Calculated properties

Within scalar-relativistic ωB97M-V, the O + W system (two neutral atoms in free space) (vs. Ecm, classical scattering on the repulsive part of V(r), lowest state found) (remark: not checked against measurements) is found to have a momentum-transport cross section for collisions at 100 eV of 2.71 Å², a momentum-transport cross section for collisions at 300 eV of 1.73 Å², a momentum-transport cross section for collisions at 1000 eV of 0.915 Å² and a momentum-transport cross section for collisions at 3000 eV of 0.446 Å².

the Si + Ge system (two neutral atoms in free space) (vs. Ecm, classical scattering on the repulsive part of V(r), lowest state found) was studied in scalar-relativistic ωB97M-V (remark: not checked against measurements), where its momentum-transport cross section for collisions at 100 eV equals 3.13 Å², its momentum-transport cross section for collisions at 300 eV equals 1.83 Å², its momentum-transport cross section for collisions at 1000 eV equals 0.940 Å² and its momentum-transport cross section for collisions at 3000 eV equals 0.436 Å².

the Na + Ba system (two neutral atoms in free space) (vs. Ecm, classical scattering on the repulsive part of V(r), lowest state found) was studied in scalar-relativistic MP2 (remark: not checked against measurements; less sure, as one determinant describes the pair poorly), where its momentum-transport cross section for collisions at 100 eV equals 4.01 Å², its momentum-transport cross section for collisions at 300 eV equals 2.26 Å², its momentum-transport cross section for collisions at 1000 eV equals 1.14 Å² and its momentum-transport cross section for collisions at 3000 eV equals 0.530 Å².

the K + W system (two neutral atoms in free space) (vs. Ecm, classical scattering on the repulsive part of V(r), lowest state found) was studied in scalar-relativistic MP2 (remark: not checked against measurements; less sure, as one determinant describes the pair poorly), where its momentum-transport cross section for collisions at 100 eV equals 4.26 Å², its momentum-transport cross section for collisions at 300 eV equals 2.63 Å² and its momentum-transport cross section for collisions at 1000 eV equals 1.43 Å².